compound & space group & case & theory & remark & calculated VBM–CBM gap [eV] & experiment \\
\hline
LiCdI$_3$ & C2/m, No. 12 & - & r²SCAN+D3(BJ) & - & 3.03 & - \\
Ti$_4$CoIr$_3$As$_4$ & P$\bar{4}$3m, No. 215 & - & HSE06 hybrid DFT & - & 1.88 & - \\
Ba$_2$SrNb$_2$O$_8$ & R$\bar{3}$m, No. 166 & - & MS2 & - & 4.81 & - \\
NaCeSe$_2$ & R$\bar{3}$m, No. 166 & - & TASK & - & 0.70 & - \\
InGa$_2$Te$_2$Se & Cm, No. 8 & - & r²SCAN-L & - & 1.13 & - \\
Co$_2$Ge & P4/nmm, No. 129 & - & HSE06 hybrid DFT & - & 0.00 & Co2Ge (hexagonal, P63/mmc): band gap = 0 eV (metallic, no gap) \\
Y$_2$Rh$_2$Zn(010) slab & C2/c, No. 15 & 10.6 Å thin film & HSE06 hybrid DFT & - & 0.00 & - \\
SrRhZn(110) slab & Pnma, No. 62 & 7.7 Å thin film & HSE06 hybrid DFT & - & 0.00 & - \\
CaMgSbI & R$\bar{3}$m, No. 166 & 2D sheet, 2-layer-thick film & HSE12+SOC & - & 2.08 & - \\
MnPd$_2$Ga & - & thin (100)-oriented layer, t$_{film}$ ≈ 8 Å, surface ∥ parent {110}_tet & DFT-LDA & - & 0.00 & - \\
ordered In$_{0.6}$Al$_{0.4}$As$_{0.2}$Sb$_{0.8}$ & I$\bar{4}$m2, No. 119 & - & DFT (PBEsol) & doubtful: the gap is so narrow that the bands may be crossed or inverted & 0.03 & - \\
ordered Cd$_{0.8}$Hg$_{0.2}$S$_{0.4}$Se$_{0.6}$ & R3m, No. 160 & - & HSE06 hybrid DFT & - & 0.98 & - \\